{"compound": "antifluorite Na2O", "system": "+2.4% uniaxial strain along [111], other dimensions held", "measured": "unstrained Na2O (Fm-3m): static permittivity = 15 (at 450 MHz)", "method": "DFT (PBE)", "static relative permittivity": 8}
{"compound": "Ag3Pd3Sn2", "space_group": "Pmm2", "method": "SCAN", "density of states N(E) averaged over approximately EF ± 0.2 eV [states/eV per atom]": 0.355}
{"compound": "CuF", "space_group": "I4/mmm", "method": "LAK", "magnetic moment per atom [μB/atom]": 0.0}
{"compound": "CMoSi", "space_group": "I4mm", "method": "PET-OMat-S (machine-learned potential)", "remark": "without LO-TO splitting", "highest-frequency Γ mode without LO–TO splitting [cm⁻¹]": 435}
{"compound": "CaI2", "system": "sheet", "method": "PBE+D3(BJ)", "calculated direct band gap [eV]": 4.475}
{"compound": "B3Ga2N3Sb2", "space_group": "Cm", "method": "DFT (PBE)", "density [g/cm3]": 5.594, "mean nearest-neighbour distance [Å]": 1.759, "a-axis lattice constant [Å]": 9.669, "b [Å]": 3.216, "c [Å]": 8.770, "β (conventional cell) [degrees]": 95.39}
{"compound": "Al4CoCuNi2", "space_group": "Pmmm", "method": "DFT (PBEsol)", "a-axis lattice constant [Å]": 2.862, "b [Å]": 5.745, "c [Å]": 5.782, "density [g/cm3]": 6.075, "mean nearest-neighbour distance [Å]": 2.474, "minimum first-shell coordination distance d_min of Cu [Å]": 2.523}
{"compound": "CoNi3Si8", "space_group": "Pmmm", "system": "+1% biaxial strain in the (001) plane", "method": "DFT (PBE)", "a-axis lattice constant [Å]": 3.867, "b [Å]": 5.455, "c [Å]": 7.598, "density [g/cm3]": 4.763, "mean nearest-neighbour distance [Å]": 2.333, "minimum first-shell coordination distance d_min of Si [Å]": 2.317}